Calculated properties

Within PBEsol, ruthenium substituting for titanium in gamma-AlTi in No. 123 (doped with 6.25% ruthenium) is found to have a density of states within about 0.4 eV of the Fermi level of 0.864 states/eV per atom.
CoAlO4 in Cmmm was studied in r2SCAN, where its density of states within about 0.4 eV of the Fermi level equals 0.309 states/eV per atom, its spin polarisation near the Fermi level equals -91.86 %, its shear modulus (Hill average) equals 117.3 GPa, its Young's modulus (Hill average) equals 301.0 GPa, its largest spin moment on one atom equals 0.897 μB and its Poisson's ratio (Hill average) equals 0.283.
Within LDA, iridium substituting for palladium in merenskyite (PdTe2) (doped with 16.7% iridium) is found to have a density of states within about 0.4 eV of the Fermi level of 0.458 states/eV per atom.
Platinum substituting for ruthenium in ordered RuCl2.5I0.5 in No. 38 (1 out of 8) was studied in rVV10, where its density of states within about 0.4 eV of the Fermi level equals 0.696 states/eV per atom.
Within SCAN+rVV10, arsenic substituting for silicon (5-fold site) in Zn4CaSi3 in No. 123 (doped with 16.7% arsenic) is found to have a density of states within about 0.4 eV of the Fermi level of 0.197 states/eV per atom.
In7AsSb6 in No. 8 was studied in HSE06, where its density of states within about 0.4 eV of the Fermi level equals 0.055 states/eV per atom.
Indium substituting for aluminum in Al2La3O7 in No. 139 (1 out of 8) was studied in PBEsol, where its density of states within about 0.4 eV of the Fermi level equals 0.174 states/eV per atom.
Within HSE06, gold substituting for indium in InPd3 in No. 221 (1 out of 8) is found to have a density of states within about 0.4 eV of the Fermi level of 0.501 states/eV per atom.